DFT results

formula	system	theory	remark	energy stored in the relaxed damage [eV]
boron nitride	N knock-on, h-BN structure, bonded to 3 B, 192-atom cell, 0 K, r2SCAN+rVV10 lattice parameters, PKA direction [0 -1 1 0.32] in four-index notation, 63° off-bond, 1.2 Å impact parameter on the B atom 2.6 Å ahead, individual trajectory, recoil energy 24.8 eV	DFT-r2SCAN	not checked against measurements	11.08